Computed values

When Zn₃Rb₂O₄ in Iba2, #45 is calculated with r2SCAN+rVV10, the calculated band gap is 1.9 eV.

We ran DD-r2SCANH on Li₂Si₂O₅ in Pbcn, #60 and found that its calculated band gap is 9.8 eV.

We ran DFT (r2SCAN) on Os₃ErB₂ in P6/mmm, #191 (remark: 4f levels left out) and found that its calculated band gap is 0.0 eV.

When half-Heusler NiYSb is calculated with hybrid DFT (HSE06), the calculated band gap is 0.5 eV.

We ran r2SCAN+rVV10 on Zr₃PbSi₄O₁₆ in C222, #21 and found that its calculated band gap is 2.8 eV.

When Ca₃H₂CO₄ in C2, #5 is calculated with DD-r2SCANH, the calculated band gap is 6.8 eV.

We ran r2SCAN+rVV10 on Th₂LiTe₃ in R-3m, #166 and found that its calculated band gap is 0.0 eV.

When Cd₂MgLi₁₀H₁₆ in R-3m, #166 is calculated with hybrid DFT (HSE06), the calculated band gap is 4.2 eV.